Simulation summary

magnesium on the gallium site near the Al2O3/GaN(0001) interface, interface 1 (Al2O3 on Ga-polar GaN(0001)), 0.6 Å into the GaN / r²SCAN (remark: one site in one model; shallow levels aren't counted) / charge state with the lowest formation energy at every Fermi level in the GaN gap: -1 e
Si on Ga's site near the interface of Si3N4 on the polar faces of GaN, 3.3 Å into the GaN from interface 1, the Ga face, (0001), of GaN against Si3N4 / TASK (remark: one site in one model; shallow levels aren't counted) / charge state with the lowest formation energy at every Fermi level in the GaN gap: 1 e
Ga DB (3 N back-bonds) with Mg on the Ga site, SiO2 on polar GaN, near-interface, interface 1 (SiO2 on Ga-polar GaN(0001)), 0.7 Å into the GaN / r²SCAN (remark: one site in one model; shallow levels aren't counted) / charge state with the lowest formation energy at every Fermi level in the GaN gap: 0.00 e